Calculated properties

crystal; symmetry; case; theory; volume [Å³ per atom]
ordered Ge0.5Si0.5O2; I41md; (001) plane strained biaxially by -1%; DFT-PBEsol; 8.5